First-principles data

PBEsol, at 300 K with vibrations gives AcB2C2 (I4/mcm) a volume at 300 K with vibrations by PBEsol of 12.29 Å³ per atom. r2SCAN+rVV10 gives NaCaTaS4 (Pnma, orthorhombic) a volume of 26.2 Å³ per atom. r²SCAN predicts that Li2LaCu2Si2 (R-3m, rhombohedral) has a net moment of 0.00 μB per atom. GGA-PBEsol gives CrB-type HfAl (Cmcm, orthorhombic) a mean linear thermal expansion at 300 K in the full quasi-harmonic approximation by PBEsol of 8.7 10⁻⁶/K and a share of the other modes' expansion at 300 K that stiffening modes cancel, by PBEsol of 0.0 %. r²SCAN gives KNaB2O4 (R32, rhombohedral) a volume of 12.7 Å³ per atom. r²SCAN predicts that K2Ti(OH)6 (R-3, rhombohedral) has an energy of formation of -1.71 eV per atom. HSE06 predicts that SrCdGe2O6 (R3, rhombohedral) has an energy of formation of -1.85 eV per atom. r2SCAN+rVV10, from the Fermi surface predicts that Hf3Zr3CoTe2 (P-62m, hexagonal) has a mean plasma frequency of 3.27 eV.